Cs3RbN6Br2 in P4
functional: r²SCAN+D3(BJ)
mean clamped-ion dielectric constant: 2.672
long-wavelength index of refraction (isotropic average): 1.635
birefringence Δn (ne − no): -0.098